Calculated properties

Ba-Au-Ga-Bi compound Ba<sub>2</sub>Au<sub>6</sub>GaBi (No. 12) by r2SCAN => interband ε2 (3 eV) 7.5, interband ε2 (5 eV) 5.0
Tl2SrP2O6 (C2/m) by r2SCAN => electrons per atom (filled shells, O 2p) 5.0, band centre from the valence band top (filled shells, O 2p) -2.87 eV